Simulation summary

- Cu9In4 [P-43m], at 7.5 GPa: r2SCAN (remark: without LO-TO splitting) top zone-centre optical mode 257 1/cm